Simulation summary

## ordered Na0.5Li0.5Br [Pmc21, orthorhombic]
HSE results
theoretical direct band gap: 5.59 eV

## PbHBr [P4/nmm, tetragonal]
HSE results
theoretical direct band gap: 2.59 eV

## KB5C [Pnma, orthorhombic]
HSE results
theoretical direct band gap: 1.88 eV

## defect chalcopyrite CdGa2S4 [I-4]
HSE results
theoretical direct band gap: 3.30 eV
experiment: smallest direct gap = 3.44 eV (optical absorption)